Simulation summary

[Fe(C4H5NO2)(OH)(H2O)4]2+ in water (octahedral, sextet, ligand bound by 1 carbonyl O, protonated at amide N; ligand, in any protonation state: succinimidate) was studied in B3LYP-D4/C-PCM with 12 explicit outer waters, where its mean bond length from Fe to the ligand's carbonyl O equals 2.166 Å, its mean bond length from Fe to hydroxide equals 1.866 Å, its mean bond length from Fe to water equals 2.081 Å, its number of hydrogen bonds donated to the outer waters equals 9 and its number of hydrogen bonds accepted from the outer waters equals 4.